At the r²SCAN level, a gallium-on-boron substitution (GaB) in tetragonal B2Rh5Sc2Si (P4/mbm, No. 127) (1/8 substitution) shows a density of states within about 0.4 eV of the Fermi level of 0.262 states/eV per atom.
According to LDA, orthorhombic chromium monoboride has a density of states within about 0.4 eV of the Fermi level of 0.707 states/eV per atom.
At the LDA level, rhombohedral ordered ScSe0.2S0.8 (R-3m, No. 166) shows a density of states within about 0.4 eV of the Fermi level of 0.574 states/eV per atom.
At the GGA-PBEsol level, a silicon-on-arsenic substitution (SiAs) in tetragonal AsMnPd5 (P4/mmm, No. 123) (1/4 substitution) shows a density of states within about 0.4 eV of the Fermi level of 0.358 states/eV per atom, a spin polarisation near the Fermi level of 35.58 %, a net spin moment of the cell of 17.09 μB and a largest spin moment on one atom of 3.980 μB.
At the HSE level, hexagonal Al3CoTa2 (P63/mmc, No. 194) shows a density of states within about 0.4 eV of the Fermi level of 0.493 states/eV per atom.
According to GAM, a tungsten-on-palladium substitution (WPd) in MoSi2-type PdTi2 (dopant: W, 11.1%) has a density of states within about 0.4 eV of the Fermi level of 0.952 states/eV per atom.
At the LDA level, La2Ir2Al3 (C2/m) shows a density of states within about 0.4 eV of the Fermi level of 0.629 states/eV per atom.
At the r2SCAN+SOC level, monoclinic Ga3Sr3Zn8 (C2/m, No. 12) shows a density of states within about 0.4 eV of the Fermi level of 0.379 states/eV per atom.
According to HSE, a neutral carbon interstitial (C_i) in trigonal C3Mo2NbW3 (P3m1, No. 156) (supercell size: 36 atoms) has a density of states within about 0.4 eV of the Fermi level of 0.365 states/eV per atom.
According to LDA, a neutral vacant molybdenum site (VMo) (15-fold site) in monoclinic Mo9NiSi6 (C2, No. 5) (supercell size: 32 atoms) has a density of states within about 0.4 eV of the Fermi level of 0.637 states/eV per atom.
According to MS-PBEl, tetragonal GeNiPd (P4/nmm, No. 129) has a density of states within about 0.4 eV of the Fermi level of 0.216 states/eV per atom.
According to GGA-PBEsol, an arsenic-on-chromium substitution (AsCr) in α-Cr2Ti (1/16 substitution) (remark: doubtful: the average over energy may be far from the value at the Fermi level itself, and can even change the other way) has a density of states within about 0.4 eV of the Fermi level of 0.775 states/eV per atom.
At the r²SCAN level, tetragonal ordered Ag2Te0.5S2.5 (I4/m, No. 87) shows a density of states within about 0.4 eV of the Fermi level of 0.455 states/eV per atom.
At the HSE level, a zinc-on-iron substitution (ZnFe) in tetragonal Mo2FeB2 (molybdenum iron boride) (P4/mbm, No. 127) (1/6 substitution) shows a density of states within about 0.4 eV of the Fermi level of 0.352 states/eV per atom, a spin polarisation near the Fermi level of 25.48 %, a net spin moment of the cell of 15.61 μB and a largest spin moment on one atom of 3.044 μB.
According to HISS, tetragonal Al8CaMn4 (I4/mmm, No. 139) (remark: not the ground state; doubtful) has a density of states within about 0.4 eV of the Fermi level of 0.270 states/eV per atom.
According to GGA-PBEsol, tetragonal InBi (indium bismuthide) (P4/nmm, No. 129) has a density of states within about 0.4 eV of the Fermi level of 0.355 states/eV per atom.